Simulation summary

Formula; Case; Theory; Remark; Quadrupole coupling constant C_Q of ¹¹⁵In [MHz]; Asymmetry parameter of the nuclear quadrupole interaction
low-density amorphous InGaZnO4 (5.53 g/cm³); "In atom (with a share of the trapped electrons; neighbours O at 2.10, 2.18, 2.34 and 2.35 Å; nearest metal In at 3.03 Å; 3.65 Å from the defect) at interstitial H (charge -1; as a hydroxyl; nearest metals Ga at 2.4 Å, In at 2.8 Å, In at 2.8 Å, Ga at 2.9 Å and Zn at 2.9 Å)"; LAK on r²SCAN geometries; "such values missed their lab check, which had only other elements; a learned potential made the glass; it may ionize in a larger cell; metals trap two of the electrons, and in HSE06 such forms are almost never as stable as charge +1; includes a lasting rearrangement of the glass"; -362; 0.11